Sr₂PdAu₃ (space group #25) | DFT-r2SCAN | wavelength of the reflectance dip 460 nm | reflectivity at the bottom of the spectral dip 37 %
MnTi₂Te₆ (space group #12) | r²SCAN+rVV10 | number of electrons in occupied 3d states per Mn atom 5.5 | EF-referenced center of mass of the occupied Mn 3d partial DOS -3.38 eV | number of electrons in occupied 3d states per Ti atom 2.8 | EF-referenced center of mass of the occupied Ti 3d partial DOS -2.31 eV | number of electrons in occupied 5s states per Te atom 1.9 | EF-referenced center of mass of the occupied Te 5s partial DOS -11.19 eV